First-principles data

Ta3C3SeCl [R-3m, rhombohedral]
functional: r2SCAN+rVV10
total magnetic moment per atom: 0.00 μB/atom

lithium gold chloride (LiAuCl2) [R-3m, rhombohedral]
functional: r2SCANh
total magnetic moment per atom: 0.00 μB/atom

ZrSiTe [P4/nmm]
functional: PBE
total magnetic moment per atom: 0.00 μB/atom

lithium copper cobalt oxide (LiCu2CoO4) [P2/m, monoclinic]
functional: r2SCAN+U
total magnetic moment per atom: 0.21 μB/atom

thallium gallium fluoride (TlGaF4) [I4/mcm, tetragonal]
functional: r2SCAN
total magnetic moment per atom: 0.00 μB/atom

rubidium nickel oxide (RbNiO2) [C2/m, monoclinic]
functional: r2SCAN
total magnetic moment per atom: 0.00 μB/atom

cesium silver oxide (CsAgO) [I4/mmm, tetragonal]
functional: r2SCAN
total magnetic moment per atom: 0.00 μB/atom

K3NiF6 (potassium hexafluoronickelate(III)) [C2/m, monoclinic]
functional: r2SCAN+U
remark: the magnetic order is undecided
total magnetic moment per atom: 0.10 μB/atom

silver lead fluoride (AgPbF8) [C2/m, monoclinic]
functional: PBE
total magnetic moment per atom: 0.00 μB/atom

copper gallium aluminum selenide (Cu2GaAlSe4) [Pc, monoclinic]
functional: r2SCAN
total magnetic moment per atom: 0.00 μB/atom

SnO [P213]
functional: PBE
total magnetic moment per atom: 0.00 μB/atom

NaYHf2O6 [Imm2]
functional: r2SCAN
total magnetic moment per atom: 0.00 μB/atom